DFT results

r²SCAN on r²SCAN+rVV10 geometries run on hydrogen-passivated Ge(100)-2×1 surface with a single H on every dimer atom, adsorbed product of the step Ge-H* + InMe3 → Ge-InMe2* + CH4, θ = 0.78 nm⁻² (remark: the product may have lower forms) finished: adsorbate-induced vacuum level shift relative to the adsorbate-free surface = -0.33 eV
HSE06 ΔSCF on r²SCAN+rVV10 geometries run on bare monoclinic HfO2(001), O atom (bonded to O, and to 2 Hf of the surface) of intact adsorbed O3, coverage 0.95 per nm² (remark: not checked against measurements; the surface is metastable, as it has a lower form; at best metastable, as a reacted form is lower; a bond of the surface opens; less sure, as electrons probably drifted into a level that the hole pulls down) finished: BE(O 1s) − BE(O 1s, O bonded to O in O3 gas) = -4.13 eV
r2SCAN run on a-In-Zn-O (cation ratio In:Zn = 1:2), O atom (neighbours In at 2.08 Å (which has 5 O), In at 2.15 Å (6 O), In at 2.16 Å (6 O); 2.51 Å from the defect) at interstitial H (charge -1; as H on metal; nearest metals In at 1.9 Å, Zn at 2.0 Å, In at 2.2 Å, In at 3.2 Å and In at 3.2 Å) (remark: such values missed their lab check; a learned potential made the glass; usually not the lowest form at this charge) finished: ¹⁷O quadrupolar coupling constant C_Q = 5.63 MHz, quadrupole asymmetry parameter η = 0.48
LAK on r²SCAN geometries run on In-Ga-Zn oxide (amorphous, 1:2:1 metal atomic ratio), Zn atom (bonded to 4 O; 3.09 Å from the defect) at an O vacancy (charge 0; the missing O was bonded to 1 In and 2 Ga; nearest metals Ga at 1.6 Å, Ga at 1.6 Å, In at 2.9 Å, Ga at 3.1 Å and Zn at 3.1 Å) (remark: such values missed their lab check; a learned potential made the glass) finished: ⁶⁷Zn quadrupolar coupling constant C_Q = -29.1 MHz